Task: estimate the r2SCAN+rVV10 result for a ferroelectric Pca2_1 Hf$_{0.5}$Zr$_{0.5}$O$_{2}$(001) film sandwiched between Mo(110) electrodes under short-circuit conditions (8 cation planes thick, ordered alloy, bcc Mo strained to fit the film, abrupt single-domain model, polarization relative to cubic fluorite, Nb replacing the metal in the top electrode's first plane, P pointing toward the top interface) (remark: not checked against measurements).
Answer: shift of the top interface's electron barrier from the unmodified interface's -0.31 eV

Q: What does LDA on r2SCAN+rVV10 geometries give for (0001)-oriented wurtzite Al$_{0.67}$Sc$_{0.33}$N between shorted (111)-oriented platinum electrodes (8 cation planes, ordered alloy, rarer cation in zigzag chains, fcc Pt strained to fit, abrupt single-domain slab, top electrode terminated by an Ru plane in place of its first Pt plane, P pointing toward the top interface) (remark: not checked against measurements)?
A: The shift of the top interface's electron barrier from the unmodified interface's is -0.35 eV.

Q: What does TASK on r2SCAN+rVV10 geometries give for (001)-oriented polar orthorhombic Hf$_{0.5}$Zr$_{0.5}$O$_{2}$ (space group Pca2_1) between short-circuited titanium-terminated TiN(111) electrodes (8 cation layers, ordered alloy, rock-salt TiN pseudomorphic to the film, abrupt, single domain, P = 0 for cubic fluorite, electrode metal of the first plane at the top interface substituted by Pt, P pointing at the top interface) (remark: not checked against measurements; an electrode reconstructed; the reference film became distorted at an interface)?
A: The shift of the top interface's electron barrier from the unmodified interface's is 2.79 eV.